Calculated properties

We ran LDA on CoCuAl4 (P3m1) and found that its DOS near E<sub>F</sub> (about ±0.4 eV) is 0.518 states/eV per atom, its spin polarization near the Fermi level is -10.80 % and its largest on-site spin moment is 0.467 μ_B.